First-principles data

rhombohedral BaCd2As2O8 (R-3) was studied in r²SCAN, where its in-plane (ab) hole effective mass equals 3.3 m_e and its hole mass parallel to the c-axis equals 5.1 m_e.
Within r²SCAN, orthorhombic SnAg3 (Imm2) is found to have a formation energy from the elements of 0.06 eV/atom. In experiments on SnAg3 (ε, Pmmn), the formation enthalpy is -16.7 kJ/mol (298 K, nominal composition Ag0.744Sn0.256, tin solution calorimetry).
Within r²SCAN, trigonal PaBe2Rb3O6 (P-3m1) is found to have a V/N of 17.2 Å³ per atom.
Within r²SCAN, ScCo4Sn2Ge4 (I-42m) is found to have a plasma energy of 2.58 eV, a Fermi velocity v_F (rms) of 3.06 ×10⁵ m/s, a λ × ρ_0 of 24.4 ×10⁻¹⁶ Ω m², a minimum plasma frequency of 2.12 eV, a plasma frequency along the direction where it is highest of 2.77 eV and a resistivity × MFP along the best axis of 21.4 ×10⁻¹⁶ Ω m².